Computed values

Crystal  Space group  Method  Energy of mixing from ZnSnSb2 and ZnSnP2 in the I-42d structure [meV/atom]
SnZnSbP  Cc, monoclinic  DFT-PBEsol  20.78